{"formula": "clean (10-10) surface of β-Si3N4", "case": "surface Si atom (bonded to 3 N; 0.1 Å below the adsorbate-free surface's top heavy atom; one of 2 alike) beside intact adsorbed CO, surface coverage 0.76 nm⁻²", "xc": "r²SCAN+rVV10", "remark": "a bond of the surface opens", "shortest bond length Si-N [Å]": 1.63, "longest bond length Si-N [Å]": 1.68}